Relaxed structures from a DFT study of aniline adsorbed on bare WC(0001), ending in W

They can include metastable forms and reference structures, such as a clean host or a free molecule. Learned potentials proposed many of the starting structures, and made any amorphous part.

A slab (C42H7NW48), relaxed in r2SCAN+rVV10 with the first 36 atoms held:
98
Lattice="10.0706 0 0 -5.0353 8.7213 0 0 0 29" pbc="T T F"
W 0 0 5
W 5.035 0 5
W 2.518 1.454 5
W 7.553 1.454 5
W 0 2.907 5
W 5.035 2.907 5
W -2.518 4.361 5
W 2.518 4.361 5
W 0 5.814 5
W 5.035 5.814 5
W -2.518 7.268 5
W 2.518 7.268 5
C 1.679 0 6.416
C 6.714 0 6.416
C -0.839 1.454 6.416
C 4.196 1.454 6.416
C 1.679 2.907 6.416
C 6.714 2.907 6.416
C -0.839 4.361 6.416
C 4.196 4.361 6.416
C -3.357 5.814 6.416
C 1.679 5.814 6.416
C -0.839 7.268 6.416
C 4.196 7.268 6.416
W 0 0 7.833
W 5.035 0 7.833
W 2.518 1.454 7.833
W 7.553 1.454 7.833
W 0 2.907 7.833
W 5.035 2.907 7.833
W -2.518 4.361 7.833
W 2.518 4.361 7.833
W 0 5.814 7.833
W 5.035 5.814 7.833
W -2.518 7.268 7.833
W 2.518 7.268 7.833
C 4.197 1.454 9.249
C 4.194 4.361 9.249
C 4.195 7.27 9.249
C -3.355 8.72 9.249
C 6.716 0.004 9.251
C -0.839 1.456 9.254
C 1.676 2.909 9.252
C 6.716 2.909 9.254
C -0.839 4.361 9.26
C -3.354 5.812 9.252
C 1.676 5.815 9.253
C -0.837 7.266 9.253
W 0 0.002 10.667
W 5.039 0.001 10.668
W 2.519 1.452 10.664
W 7.556 1.459 10.673
W -0.002 2.91 10.677
W 5.037 2.908 10.667
W -2.515 4.36 10.677
W 2.512 4.362 10.669
W -0.001 5.812 10.676
W 5.033 5.814 10.664
W -2.514 7.264 10.669
W 2.516 7.271 10.668
C 6.727 0.024 12.104
C 4.199 1.451 12.084
C 9.223 1.454 12.115
C 1.68 2.899 12.097
C 6.719 2.9 12.116
C -0.839 4.36 12.149
C 4.176 4.359 12.091
C 1.671 5.818 12.106
C 6.705 5.811 12.097
C -0.832 7.263 12.106
C 4.193 7.269 12.084
C -3.348 8.704 12.091
W 5.038 0.018 13.444
W 2.537 1.43 13.44
W 5.001 2.91 13.442
W 5.005 5.819 13.44
W 2.531 7.28 13.444
W -5.016 8.693 13.442
W 7.549 1.447 13.523
W 0.049 2.869 13.511
W 2.519 4.359 13.46
W 7.496 4.383 13.511
W 0.017 5.844 13.541
W -2.519 7.268 13.46
C -1.576 3.084 15.63
C 0.56 4.314 15.605
C -1.579 5.55 15.605
C -0.143 3.052 15.719
C -2.32 4.309 15.719
C -0.142 5.568 15.728
N 7.78 1.848 15.761
H 1.606 4.308 15.924
H -2.107 6.451 15.925
H 8.326 1.123 16.215
H 6.881 1.957 16.215
H 0.343 2.21 16.194
H 6.777 4.31 16.194
H 0.345 6.412 16.198

A slab (C42H7NW48), relaxed in rev-vdW-DF2 with the first 36 atoms held:
98
Lattice="10.1008 0 0 -5.0504 8.7475 0 0 0 29.087" pbc="T T F"
W 0 0 5.015
W 5.05 0 5.015
W 2.526 1.458 5.015
W 7.576 1.458 5.015
W 0 2.916 5.015
W 5.05 2.916 5.015
W -2.526 4.374 5.015
W 2.526 4.374 5.015
W 0 5.831 5.015
W 5.05 5.831 5.015
W -2.526 7.29 5.015
W 2.526 7.29 5.015
C 1.684 0 6.435
C 6.734 0 6.435
C -0.842 1.458 6.435
C 4.209 1.458 6.435
C 1.684 2.916 6.435
C 6.734 2.916 6.435
C -0.841 4.374 6.435
C 4.209 4.374 6.435
C -3.367 5.831 6.435
C 1.684 5.831 6.435
C -0.842 7.29 6.435
C 4.209 7.29 6.435
W 0 0 7.857
W 5.05 0 7.857
W 2.526 1.458 7.857
W 7.576 1.458 7.857
W 0 2.916 7.857
W 5.05 2.916 7.857
W -2.526 4.374 7.857
W 2.526 4.374 7.857
W 0 5.831 7.857
W 5.05 5.831 7.857
W -2.526 7.29 7.857
W 2.526 7.29 7.857
C 6.736 0.003 9.278
C -0.842 1.46 9.28
C 4.21 1.459 9.277
C 1.682 2.917 9.279
C 6.735 2.917 9.28
C -0.842 4.374 9.284
C 4.206 4.375 9.276
C -3.365 5.83 9.279
C 1.682 5.832 9.28
C -0.84 7.288 9.28
C 4.208 7.291 9.277
C -3.365 8.746 9.276
W 0 0.002 10.701
W 5.054 -0.001 10.702
W 2.526 1.457 10.698
W 7.579 1.463 10.705
W -0.002 2.917 10.706
W 5.053 2.917 10.701
W -2.523 4.373 10.706
W 2.52 4.375 10.703
W -0.001 5.83 10.706
W 5.049 5.832 10.698
W -2.521 7.286 10.703
W 2.523 7.292 10.702
C 6.747 0.023 12.143
C 4.212 1.455 12.122
C 1.68 2.907 12.135
C 4.19 4.372 12.13
C 1.672 5.835 12.144
C 6.727 5.824 12.135
C -0.834 7.28 12.144
C 4.205 7.292 12.122
C -3.359 8.731 12.13
C 9.249 1.46 12.151
C 6.741 2.909 12.152
C -0.843 4.371 12.172
W 5.051 0.018 13.488
W 2.546 1.435 13.483
W 0.039 2.89 13.548
W 5.019 2.917 13.484
W 2.528 4.373 13.5
W 7.535 4.394 13.548
W 5.02 5.838 13.483
W -2.527 7.292 13.5
W 2.54 7.299 13.488
W -5.034 8.721 13.484
W 7.572 1.451 13.562
W 0.007 5.845 13.576
C -1.581 3.093 15.677
C 0.561 4.329 15.651
C -1.582 5.567 15.651
N 7.802 1.85 15.802
C -0.142 3.059 15.764
C -2.33 4.322 15.764
C -0.142 5.586 15.78
H 1.616 4.321 15.968
H -2.116 6.476 15.969
H 8.35 1.117 16.261
H 6.893 1.958 16.261
H 0.346 2.214 16.253
H 6.794 4.323 16.253
H 0.349 6.436 16.258

A slab (C42H7NW48), relaxed in vdW-DF2 with the first 36 atoms held:
98
Lattice="10.3133 0 0 -5.1566 8.9315 0 0 0 29.6989" pbc="T T F"
W 0 0 5.12
W 5.156 0 5.12
W 2.579 1.489 5.12
W 7.735 1.489 5.12
W 0 2.977 5.12
W 5.156 2.977 5.12
W -2.579 4.466 5.12
W 2.579 4.466 5.12
W 0 5.954 5.12
W 5.156 5.954 5.12
W -2.579 7.443 5.12
W 2.579 7.443 5.12
C 1.719 0 6.571
C 6.876 0 6.571
C -0.859 1.489 6.571
C 4.297 1.489 6.571
C 1.719 2.977 6.571
C 6.876 2.977 6.571
C -0.859 4.466 6.571
C 4.297 4.466 6.571
C -3.438 5.954 6.571
C 1.72 5.954 6.571
C -0.859 7.443 6.571
C 4.297 7.443 6.571
W 0 0 8.022
W 5.156 0 8.022
W 2.579 1.489 8.022
W 7.735 1.489 8.022
W 0 2.977 8.022
W 5.156 2.977 8.022
W -2.579 4.466 8.022
W 2.579 4.466 8.022
W 0 5.954 8.022
W 5.156 5.954 8.022
W -2.579 7.443 8.022
W 2.579 7.443 8.022
C 6.877 0.003 9.472
C -0.86 1.491 9.474
C 4.298 1.489 9.469
C 1.716 2.979 9.472
C 6.878 2.979 9.474
C -0.859 4.466 9.48
C 4.295 4.466 9.468
C -3.435 5.952 9.472
C 1.716 5.955 9.474
C -0.857 7.44 9.474
C 4.295 7.444 9.469
C -3.436 8.931 9.468
W -0.001 0.002 10.919
W 2.579 1.488 10.916
W 7.738 1.494 10.927
W -0.004 2.98 10.93
W 5.16 2.977 10.919
W -2.574 4.464 10.93
W 2.571 4.467 10.921
W -0.002 5.951 10.933
W 5.155 5.954 10.916
W -2.574 7.438 10.921
W 2.575 7.445 10.922
W 0.004 8.93 10.922
C 6.888 0.023 12.392
C 4.3 1.483 12.366
C 9.445 1.493 12.403
C 1.711 2.969 12.384
C 6.884 2.972 12.404
C -0.861 4.463 12.432
C 4.281 4.463 12.37
C 6.872 5.944 12.384
C 1.703 5.955 12.397
C -0.851 7.429 12.397
C 4.292 7.443 12.366
C -3.432 8.917 12.37
W 5.152 0.015 13.763
W 2.6 1.467 13.755
W 7.724 1.469 13.837
W 0.044 2.939 13.829
W 5.122 2.977 13.754
W 2.601 4.463 13.767
W 7.681 4.484 13.829
W 5.127 5.962 13.755
W 2.594 7.446 13.763
W -2.592 7.462 13.767
W -5.14 8.902 13.754
W 0.008 5.969 13.86
C -1.632 3.126 16.093
N 7.957 1.873 16.167
C -0.194 3.102 16.163
C -2.372 4.36 16.163
C 0.507 4.364 16.157
C -1.631 5.599 16.157
C -0.196 5.614 16.205
H 1.556 4.355 16.434
H -2.163 6.502 16.435
H 8.493 1.134 16.619
H 7.05 1.968 16.619
H 0.301 2.226 16.558
H 6.934 4.351 16.558
H 0.311 6.493 16.581
